Calculated properties

[HSE06 hybrid DFT] O-vacancy defect near the interface of an amorphous Al2O3 film on amorphous SiO2, within a-SiO2, 5.9 Å beyond interface 2, first shell of 2 Si (remark: one site in one model; a metastable level; not converged with the cell's size; this method missed its lab check; includes rebonding): vertical CTL (+2 → +1) referenced to the VBM of a-Al2O3 = 5.39 eV, relaxation energy after the vertical transition from charge +2 to +1 = 2.45 eV, vertical CTL (+1 → +2) referenced to the VBM of a-Al2O3 = 0.80 eV, relaxation energy after the vertical transition from charge +1 to +2 = 2.13 eV, configuration-coordinate difference ΔQ between the +2 and +1 charge states = 4.3 amu^½ Å